DFT results

amorphous InGaZnO4 (cooled at 3 K/ps), Zn atom (bonded to 4 O at 1.94 to 2.01 Å), defect-free, quenched sample 4 by r²SCAN (remark: such values missed their lab check; a learned potential made the glass) -> quadrupole coupling C_Q of ⁶⁷Zn 17.6 MHz, field-gradient asymmetry η 0.74
aqueous cleavage of the Si-H bond of Si(SiH3)3-H (a cluster model of silicon) by HF with acetic acid, direct mechanism with no adduct intermediate, 3 additional explicit waters, preformed etchant complex at 1 mol/L by B3LYP-D4/C-PCM (remark: this method missed its lab check) -> Gibbs energy rise at 25 °C (between the two points that set ωB97M-V's barrier) 106.5 kJ/mol
Ru atom occupying an W site in amorphous Ru₄₆W₂₈N₂₆, averaged over sites by RPBE on r²SCAN geometries (remark: not checked against measurements; a learned potential made the glass; only 2 sites gave a value) -> substitution energy (against bulk Ru and bulk W) 0.83 eV
scandium-doped wurtzite GaN (50% of cation sites), (0001) monodomain film, in-plane biaxial strain 0%, a single quasi-random Ga₂₄Sc₂₄N₄₈ configuration by LDA (remark: the same calculation in r2SCAN+rVV10 missed its lab check) -> piezoelectric constant d33,f of a clamped film (along its normal) 22.34 pm/V